DFT results

Formula  Space group  Functional  Result
La1 Pd1 Pt1 Si2  P4/nmm  DFT (r2SCAN)  density of states at the Fermi energy 0.47 per eV per atom
Co1 In1 La2 O6  P21/c  r²SCAN+U  energy offset between the first and second valence bands 0.00 eV
Mo2FeNi3  P63/mmc  DFT (r2SCAN)  n(Mo 4d) per atom summed over filled states 5.4; band center ε_4d − EF of occupied Mo states -2.43 eV; n(Fe 3d) per atom summed over filled states 6.6; band center ε_3d − EF of occupied Fe states -3.50 eV; n(Ni 3d) per atom summed over filled states 8.7; band center ε_3d − EF of occupied Ni states -2.69 eV
F8 Li1 Na1 Yb2  Cmcm  DFT (r2SCAN)  mean Bader basin volume V_Bader of Na 8.2 Å^3; mean Bader basin volume V_Bader of Li 3.1 Å^3; mean Bader basin volume V_Bader of Yb 11.4 Å^3; mean Bader basin volume V_Bader of F 14.0 Å^3
PuBr3-type DyCl3  -  r²SCAN+rVV10  C11 102 GPa; C12 17.0 GPa; C13 38.2 GPa; C22 29.0 GPa; C23 10.2 GPa; C33 90.4 GPa
CaNiGa3  Cmcm  DFT (r2SCAN)  unscreened Drude plasma energy 4.21 eV; unscreened plasma energy (minimum over polarisation directions) 4.03 eV; first (lowest) plasmon energy 13.79 eV; negative of the ratio of the real to the imaginary part of the permittivity at 633 nm 0.27; absorptance averaged over the solar spectrum in the opaque limit 39 %; visible light transmittance of a 10 nm film 26 %
Ga3 Zn1 Zr4  Pmm2  DFT (r2SCAN)  formation energy from the elements -0.60 eV per atom
LaCuZn  P-6m2  DFT (r2SCAN)  G 13.2 GPa; Young's modulus of elasticity 37.0 GPa; ν 0.40; crystal density 6.86 g/cm3; hydrostatic bulk modulus 55.4 GPa; universal elastic anisotropy index 0.38
Cl6 Li1 Mo1 Rb1  C2  r²SCAN+U+rVV10  computed energy gap 1.26 eV
Ag1 Li2 Nb1 S4  Pmn21  hybrid DFT (HSE06)  computed energy gap 2.82 eV
HfRhIrIn  F-43m  DFT (r2SCAN)  Rh local moment 0.26 Bohr magnetons; Ir local moment 0.15 Bohr magnetons
In1 Pd9 Zr2  I4mm  DFT (r2SCAN)  Zr–Pd nearest-neighbor distance 2.77 angstrom; nearest-neighbour Pd–Pd distance 2.81 angstrom; Pd–In nearest-neighbor distance 2.82 angstrom